gaseous Hf(NEt2)4⁺, doublet, cation of: tetrakis(diethylamido)hafnium by ωB97X-D3(BJ) → minimum Hf–N distance between central atom and ligand 2.007 Å, longest Hf–N distance from the central atom to a ligand 2.281 Å, smallest N–Hf–N bond angle 101 degrees, largest N–Hf–N bond angle 116 degrees
gaseous Hf(NMe2)3(NEtMe) by PBE0-D3(BJ) → r_min(Hf–N), centre to ligand 2.034 Å, largest Hf-N separation between central Hf and a ligand N 2.040 Å, IAO partial charge of the central Hf atom 1.36 e, Q_Bader of the central Hf 2.44 e
gaseous Hf(NH2)(NMe2)2⁻, singlet, anion of: amidobis(dimethylamido)hafnium by ωB97X-D3(BJ) → minimum Hf–N distance between central atom and ligand 2.077 Å, longest Hf–N distance from the central atom to a ligand 2.083 Å, smallest N–Hf–N bond angle 113 degrees, largest N–Hf–N bond angle 124 degrees
gaseous Hf(NMe2)4(NCMe), NCMe: acetonitrile by PBE0-D3(BJ) → r_min(Hf–N), centre to ligand 2.048 Å, largest Hf-N separation between central Hf and a ligand N 2.487 Å, IAO partial charge of the central Hf atom 1.35 e, Q_Bader of the central Hf 2.49 e
gaseous Hf(NH2)(NMe2)3⁺, doublet, cation of: amidotris(dimethylamido)hafnium by ωB97X-D3(BJ) → minimum Hf–N distance between central atom and ligand 2.002 Å, longest Hf–N distance from the central atom to a ligand 2.239 Å, smallest N–Hf–N bond angle 98 degrees, largest N–Hf–N bond angle 118 degrees
gaseous Hf(NH2)(NMe2)3, name: amidotris(dimethylamido)hafnium by ωB97X-D3(BJ) → minimum Hf–N distance between central atom and ligand 2.041 Å, longest Hf–N distance from the central atom to a ligand 2.071 Å, smallest N–Hf–N bond angle 107 degrees, largest N–Hf–N bond angle 112 degrees
gaseous Hf(NH2)3(NMe2)⁺, doublet, cation of: triamido(dimethylamido)hafnium by ωB97X-D3(BJ) → minimum Hf–N distance between central atom and ligand 2.011 Å, longest Hf–N distance from the central atom to a ligand 2.249 Å, smallest N–Hf–N bond angle 101 degrees, largest N–Hf–N bond angle 116 degrees
gaseous Hf(NHtBu)(NMe2)3 by PBE0-D3(BJ) → r_min(Hf–N), centre to ligand 2.032 Å, largest Hf-N separation between central Hf and a ligand N 2.048 Å, IAO partial charge of the central Hf atom 1.37 e, Q_Bader of the central Hf 2.45 e
gaseous Hf(NMe2)3(SMe) by PBE0-D3(BJ) → r_min(Hf–N), centre to ligand 2.010 Å, largest Hf-N separation between central Hf and a ligand N 2.021 Å, R(Hf-S), central atom-ligand 2.468 Å, IAO partial charge of the central Hf atom 1.27 e, Q_Bader of the central Hf 2.37 e